Task: estimate the r2SCAN result for SrAuAs (P63/mmc).
Answer: formation enthalpy -1.1 eV/atom

Task: estimate the OFR2 result for La6Zn4AlSn (No. 139) (remark: doubtful: it includes the strain energy of another functional's geometry).
Answer: formation enthalpy -0.4 eV/atom

Task: estimate the HSE06 result for Sc3In2AgSe8 (No. 160).
Answer: formation enthalpy -1.3 eV/atom

Q: What does PBEsol give for Sc2AsS (R-3m)?
A: The formation enthalpy is -1.7 eV/atom.

Task: estimate the r2SCAN result for AgCu2SbSe4 (No. 121).
Answer: formation enthalpy -0.2 eV/atom

Task: estimate the PET-OMat-S (machine-learned potential) result for Rh2InSn3 (No. 42).
Answer: formation enthalpy -0.4 eV/atom

Q: What does PBEsol give for NiWF6 (No. 148)?
A: The formation enthalpy is -2.1 eV/atom.

Task: estimate the optB88-vdW result for TiRuAl6 (No. 123) (remark: doubtful: it includes the strain energy of another functional's geometry).
Answer: formation enthalpy -0.3 eV/atom